First-principles data

Compound  Symmetry  Case  Method  Remark  Result
CuO  No. 131  Ge atom occupying an O lattice site (Ge_O), 1-in-16 replacement  MGGAC  -  N(E) within ~0.4 eV of EF 0.506 states/eV per atom
FeGa4In  No. 140  -  PET-OMat-S (machine-learned potential)  -  stiffness matrix element C44 25.22 GPa; highest Γ-point phonon frequency of the simulation cell 267.7 cm⁻¹; Hill-averaged Poisson ratio 0.303; longitudinal sound velocity vl (polycrystalline) 4.183 km s⁻¹; vt (polycrystal) 2.225 km s⁻¹; elastic Debye temperature θD 283.9 K
GaAl2N3  No. 119  (100) slab, thickness t = 7.8 Å  r2SCAN+D3(BJ)  -  surface energy 2.62 J/m^2
CdHg4SeS4  No. 1  -  DFT-PBEsol  -  atomic volume 26.0 Å³/atom
ScInS3  No. 9  P atom occupying a S lattice site (P_S) (next to 2 In and 1 Sc), 1-in-18 replacement  HSE06+D3(BJ)  doubtful  calculated largest eigenvalue gap in the neighborhood of the Fermi level 1.160 eV
Mo10Si5P  No. 5  -  OFR2  -  N(E) within ~0.4 eV of EF 0.718 states/eV per atom
Zn3Ga2Ge3N8  No. 35  In atom occupying a Ga lattice site (In_Ga) (site 1 of 2), 1-in-4 replacement  DFT-PBEsol  -  N(E) within ~0.4 eV of EF 0.068 states/eV per atom
Cs2TaVCl12  P2/m  -  DFT-PBEsol  doubtful  electron effective mass 2.47 m_e
Sr5Ga9  No. 166  K atom occupying a Sr lattice site (K_Sr) (16-fold site), 1-in-10 replacement  r2SCAN+SOC  doubtful: it includes the strain energy of another functional's geometry  ΔE_sub 1.20 eV
CuC2N3  No. 63  -  HISS  -  calculated largest eigenvalue gap in the neighborhood of the Fermi level 3.988 eV; calculated highest occupied to lowest unoccupied eigenvalue gap 3.988 eV
Mo5Ag  No. 12  neutral Mo vacancy (V_Mo) (site 2 of 3), cell size N_atoms = 36  DFT (r2SCAN)  -  max. displacement of host atoms 0.167 angstrom
SrNbIr  P4/nmm  (100) surface, 6.8 Å film  r2SCAN+D3(BJ)  -  N(E) within ~0.2 eV of EF 1.323 states/eV per atom
InAlTe3  No. 9  (010) slab, thickness t = 12.9 Å  TASK  -  calculated bandgap 1.44 eV
Mo3Ru5  No. 187  Fe atom occupying a Mo lattice site (Fe_Mo) (site 2 of 2), x_Fe = 8.33%  TM  -  N(E) within ~0.4 eV of EF 0.954 states/eV per atom
Fe3Pt2Ni7  No. 123  neutral Ni vacancy (V_Ni) (next to 4 Fe, 6 Ni and 2 Pt), cell size N_atoms = 48  BEEF-vdW  -  N(E) within ~0.4 eV of EF 0.903 states/eV per atom; spin polarisation near the Fermi level -59.07 %; total spin magnetic moment of the cell 56.45 μB; highest spin magnetic moment among all atomic sites 3.047 μB
Ca2Pd3Sb2  No. 12  -  hybrid DFT (HSE06)  -  N(E) within ~0.4 eV of EF 0.315 states/eV per atom
Ca2Rh3CuSb4  No. 21  Hf atom occupying a Ca lattice site (Hf_Ca), 1-in-6 replacement  r2SCAN+SOC  -  N(E) within ~0.4 eV of EF 0.490 states/eV per atom
Rb2GeClI2Br  No. 71  -  hybrid DFT (HSE06)  -  electron effective mass 0.20 m_e
IrSb2  No. 14  -  DFT (r2SCAN)  -  atomic volume 22.4 Å³/atom
LuScC3N6  No. 146  -  DFT (r2SCAN)  doubtful  electron effective mass 1.80 m_e
Sc3MoN4  No. 13  -  DFT (r2SCAN)  -  calculated bandgap 0.00 eV
Be12Fe  No. 139  Cu atom occupying a Fe lattice site (Cu_Fe), 1-in-4 replacement  HISS  -  N(E) within ~0.4 eV of EF 0.113 states/eV per atom
Sc6WSb2  P-62m  (10-10) surface, 13.1 Å film  r2SCAN+SOC  doubtful: it includes the strain energy of another functional's geometry  surface energy 1.03 J/m^2
Ni2InSn2  No. 59  -  rev-vdW-DF2  doubtful: it includes the strain energy of another functional's geometry  heat of formation -0.15 eV per atom
Ni2Au3CuSn6  No. 162  -  DFT (r2SCAN)  -  N(E) within ~0.4 eV of EF 0.390 states/eV per atom
ScMnFeB2  No. 119  neutral N interstitial (N_i), cell size N_atoms = 25  DFT-PBEsol  -  N(E) within ~0.4 eV of EF 0.695 states/eV per atom; spin polarisation near the Fermi level 10.75 %; total spin magnetic moment of the cell 9.406 μB; highest spin magnetic moment among all atomic sites 1.173 μB
Rb2As3  No. 69  neutral Rb vacancy (V_Rb) (10-fold site), cell size N_atoms = 30  hybrid DFT (HSE06)  -  calculated largest eigenvalue gap in the neighborhood of the Fermi level 0.829 eV; calculated highest occupied to lowest unoccupied eigenvalue gap 0.000 eV
Y3O  No. 167  Cl atom occupying an O lattice site (Cl_O), 1-in-8 replacement  hybrid DFT (HSE06)  -  N(E) within ~0.4 eV of EF 0.799 states/eV per atom
Sn2AsTe  P-3m1  Se substituting for Te (site 2 of 2), 1 in 9  HSE03  -  N(E) within ~0.4 eV of EF 0.408 states/eV per atom
WCr4  I4/m  (110) surface, 4.6 Å film  DFT (r2SCAN)  -  WF 3.95 eV
Cu2ZnBr4  No. 111  Pb atom occupying a Cu lattice site (Pb_Cu), 1-in-8 replacement  hybrid DFT (HSE06)  -  calculated largest eigenvalue gap in the neighborhood of the Fermi level 2.216 eV; calculated highest occupied to lowest unoccupied eigenvalue gap 0.315 eV; total spin magnetic moment of the cell 0.999 μB; highest spin magnetic moment among all atomic sites 0.285 μB
In2Ga5Sb7  I-4m2  Si substituting for Ga (site 1 of 3), 1 in 10  DFT-PBEsol  doubtful  ΔE_sub 1.10 eV